optB88-vdW run on GaIn2Sr4, (10-11)-oriented slab, about 14 Å thick (on the ordered crystal's own axes), with Ba for the outermost Sr finished: vacuum work function = 1.75 eV
v2-sregTM run on Nb14VPt (P4/mmm) finished: density of states N(E) averaged over approximately EF ± 0.4 eV = 1.096 states/eV per atom
PBEsol+DMFT run on cubic MnRh2Zr (Fm-3m), (110) face, 8.9 Å film finished: calculated band gap = 0.00 eV
SOGGA11-X run on monoclinic CsNbSe3TeTl2 (Cm) (remark: doubtful: it includes the strain energy of another functional's geometry) finished: mixing energy relative to CsTl2NbTe4 and CsTl2NbSe4 in the I-42m structure = -1.741 meV/atom